r²SCAN+U predicts that the cadmium manganese oxide Cd3Mn2O5 [No. 166] has an E_f of -1.57 eV atom⁻¹.